Calculations on iodine trapped by the nitrogen vacancy in TiAlN2 in I41/amd, #141 with r²SCAN+rVV10 on rescaled r²SCAN geometries (remark: not checked against measurements; the small cell strains the interstitial, raising its energy; the small cell strains the trapped impurity, raising its energy) yield a log10 of the vacancy concentration per host atom required to trap 50% of the I at 100 °C of -80.3, a log10 of the vacancy concentration per host atom required to trap 50% of the I at 400 °C of -44.3 and a log10 of the vacancy concentration per host atom required to trap 50% of the I at 800 °C of -27.7.
With rev-vdW-DF2//r²SCAN+rVV10, we obtain for H-saturated Ge(110) (one H bonded to each top Ge atom) after 1.5 H per nm² has been adsorbed (1.36 nm² slab cell) (remark: a rebuilt layer, which a real surface needn't reach; r2SCAN+rVV10 missed its lab check on level shifts) a change in vacuum level on surface modification, aligned to the potential in the slab interior of 0.04 eV.
Calculations on an Y-for-Ga substitution in Ga3AlP4 in P-43m, #215 (ordered alloy, chemical potentials referenced to the elemental phases) with r²SCAN with HSE06 band edges (remark: not converged with the cell's size; not checked against measurements) yield a defect formation energy at mid-gap of -0.24 eV and an equilibrium charge state for a mid-gap Fermi level of 0.00 e.
With optB88-vdW//rev-vdW-DF2, we obtain for RuCl4 adsorbed on Al-terminated RuAl(100) precovered with 5.6 Cl per nm² (1.07 nm² cell) (remark: the same calculation in rev-vdW-DF2 missed its lab check on clean surfaces; the search may have missed a lower arrangement of the layer) a ΔE_ads (negative for stable adsorption) of -4.96 eV and a ΔΔE_ads vs. clean surface (positive = weaker binding) of 1.98 eV.
With hybrid DFT (HSE06), we obtain for a Rh-for-Ga substitution in cubic GaP (total spin moment of 1 μB in the +1 charge state and 0 μB in the 0 charge state) (remark: the spin is unsure) a (+/0) donor level above the valence band of 0.49 eV and a (+/0) donor level below the conduction band of 1.77 eV.
With r²SCAN-D4/SMD//B3LYP-D4, we obtain for water-induced Si–O bond rupture in a low-κ organosilicate modeled as a Si(CH3)(OH)2-OSiH3 cluster in aqueous solution (pure water, 6 explicit water molecules added, via the associative pathway) (remark: this method missed its lab check) a free energy of the pre-reaction complex with respect to the isolated reactants at 25 °C of 0.0 kJ mol⁻¹, a ΔG_IM relative to the sum of the isolated reactants (adduct intermediate, T = 25 °C) of 77.4 kJ mol⁻¹, a relative free energy of TS2 at 25 °C (Si-O cleavage, separated reactants taken as zero) of 85.6 kJ mol⁻¹ and a Gibbs free energy change from the separated reactants to the product complex at 25 °C of 20.4 kJ mol⁻¹.
With r²SCAN+rVV10, we obtain for the reaction Si-CH3 + H2S → Si-SH + CH4 of one molecule with one Si-CH3 bond in porous organosilica glass (SiCOH) with Me/Si = 2/3 (simulation cell: Si27C18O45H54) (at one 1.84 Å bond picked as typical, with the attacked Si bonded to O at 1.62, O at 1.62, O at 1.64 and C at 1.84 Å, and the leaving C to H at 1.09, H at 1.09, H at 1.10 and Si at 1.84 Å at angles of 111°, 111° and 111° to the bond) (remark: this method missed its lab check on reaction energies; the glass is a bond-switching model) an energy change on reaction (starting from the free gas and the empty glass, by-product lost to the gas phase, negative if energetically favoured) of -0.65 eV.
Calculations on the aqueous cleavage of the Si-F bond of Si(OH)3-F by water (no further explicit waters, etchant at 1 mol/L, associative path) with LC-ωPBE-D3(BJ)/SMD//B3LYP-D4 (remark: this method missed its lab check; in ωB97M-V/SMD it lies below a neighboring minimum, so is no barrier from that side) yield a ΔG of TS1 for Si-O bond formation at 25 °C with respect to the separate reactants of 39.4 kJ mol⁻¹.
With LAK on r²SCAN geometries, we obtain for a Ga atom (bonded to 5 O; 3.54 Å from the defect) at an O vacancy holding two H (charge 0; as two H on metals; the missing O was bonded to 3 Ga; nearest metals Ga at 1.8 Å, Ga at 2.1 Å, Ga at 2.2 Å, Ga at 3.1 Å and Zn at 3.4 Å) in amorphous GaZnO_x (Ga/Zn = 5/1) (remark: such values missed their lab check; a learned potential made the glass) a ⁷¹Ga QCC (C_Q) of 10.7 MHz.
Calculations on the dissociation of adsorbed CH3CH2I into adsorbed CH3CHI and H on I-precovered Ir(111) (4.8 I atoms per nm²) (slab cell with a surface area of 1.03 nm²) with harmonic transition-state theory on rev-vdW-DF2 (remark: this method missed its lab check on clean surfaces' barriers; an adsorbed state may be short-lived) yield a log10 of the reverse reaction rate per site in s⁻¹ at unit coverages and 300 °C of 5.6.
Calculations on a Zn atom (bonded to 4 O; 2.97 Å from the defect) at interstitial H (charge -1; as a hydroxyl; nearest metals Zn at 2.3 Å, Zn at 2.4 Å, Zn at 2.5 Å, In at 2.5 Å and Zn at 2.8 Å) in amorphous In-Ga-Zn oxide (In:Ga:Zn = 5:1:6) with DFT (r2SCAN) (remark: such values missed their lab check; a learned potential made the glass; it may ionize in a larger cell; metals trap two of the electrons, and in HSE06 such forms are almost never as stable as charge +1) yield a ⁶⁷Zn quadrupolar coupling constant C_Q of 20.0 MHz and an EFG asymmetry parameter η of 0.48.
With HSE06-D3(BJ)//r²SCAN+rVV10, we obtain for the etch step (*Ge)(*Si)(*SiH)GeF + HF(g) → (*Si)(*SiH)GeF2 + *GeH (HF breaking the Ge-Ge back bond) on H/Si0.5Ge0.5(100)-(2×1) at a coverage of one H on each dimer atom (initial Ge coordination: F 1.77, Si 2.40, Si 2.47, Ge 2.44 Å, 2.44 Å bond broken, cell area 1.22 nm²) (remark: r2SCAN+rVV10 missed its lab check on barriers; one random arrangement of the alloy) an intrinsic activation barrier (referenced to the adsorbed reactants) of 1.93 eV, a transition-state energy relative to the separated reactants of 1.45 eV and an energy barrier for the reverse reaction of 1.14 eV.